Calculated properties

(CH₃)₃CN-precovered Mo(110) (1.7 (CH₃)₃CN per nm²) with adsorbed BH₂, 1.75 nm² surface supercell | rev-vdW-DF2 (remark: this method missed its lab check on clean surfaces) | formation energy (against BH3(g) and H2(g)) -2.55 eV
Ru(0001) slab with adsorbed atomic Al | RPBE//rev-vdW-DF2 (remark: the same calculation in rev-vdW-DF2 missed its lab check) | formation energy (against Al(s)) -0.51 eV